Simulation summary

Crystal & Space group & measured & Functional & Remark & Result \\
\hline
1T-TiTe2 & P-3m1 & formation enthalpy = -50.9 kcal/mol & PBE+D3(BJ) & - & E_f -0.70 eV/atom \\
fcc Fe & - & Fe (fcc, Fm-3m): saturation moment per atom = 2.5 μB (film, metastable fcc, epitaxial, high-spin, lattice constant 3.65 A) & BLYP & not the ground state; doubtful: the cell isn't fully relaxed & total magnetic moment per atom 2.50 μ_B/atom \\